Calculated properties

1. CdCuTl2Cl6 (I4/m): r2SCAN+U+rVV10 average Bader charge of Tl 0.78 e, average Bader charge of Cu 1.03 e, average Bader charge of Cd 1.22 e, average Bader charge of Cl -0.64 e
2. Gd2Sr2Ge2O (I4/mmm): r²SCAN average Bader charge of Sr 1.37 e, average Bader charge of Gd 1.54 e, average Bader charge of Ge -2.18 e, average Bader charge of O -1.46 e